Computed values

M-phase (P21/c) ZrO<sub>2</sub> (110) film with 8 layers of metal ions and vacuum on both sides, 2×1 cell, bare by r2SCAN+rVV10 (remark: the same calculation in HSE06 missed its lab check; the k-mesh can miss a band edge) → E<sub>vac</sub> − E<sub>VBM</sub>(bulk) averaged over both surfaces 6.08 eV